DFT results

| Formula | Case | Theory | Remark | Outward kinetic energy left to the Cl once it has escaped (estimated after a recoil of 5.257 eV) [eV] |
|---|---|---|---|---|
| Cl-modified Al(111) (1.2 Cl nm⁻² added to the bare surface) | recoil ejection of Cl from the surface, kick along the outward normal to the Cl atom, which has 1 Cl-Al bond to the surface and is outermost, 0.83 nm² cell at 0 K | r2SCAN molecular dynamics | not checked against measurements | 1.04 |